DFT results

| compound | symmetry | case | functional | calculated band gap [eV] |
|---|---|---|---|---|
| CaMgAuAl | C2/m | (001) surface, 7.6 Å slab | DFT-PBEsol | 0.00 |